Task: estimate the r²SCAN+rVV10 result for amorphous Te86In14.
Answer: formation energy per atom -0.039 eV atom⁻¹

Task: estimate the r²SCAN+rVV10 result for amorphous Se53Te30As17.
Answer: formation energy per atom 0.042 eV atom⁻¹